[r2SCAN meta-GGA] monoclinic Y5HfN5 in C2/m: electrical resistivity due to phonon scattering at 300 K in the direction of highest conductivity, calculated with r²SCAN = 31.36 μΩ-cm
[r²SCAN+DMFT at 600 K with a fixed double counting] ScMn6Sn6 in P6/mmm: resistivity change with the assumed scattering rate scaled by 0.1 = 1 %, paramagnetic-state power factor at 600 K from dynamical mean-field theory = 0.1 μW/(cm K²), paramagnetic DMFT electronic thermal conductivity at 600 K = 6.5 W/m-K
[r2SCAN meta-GGA] IrTaO4 in I41md, (211) surface (remark: may be polar): γ_surf = 1.7 J/m²
[DD-r²SCANH with spin-orbit coupling] AgMgGaTe3 in I-42d: calculated band gap = 1.7 eV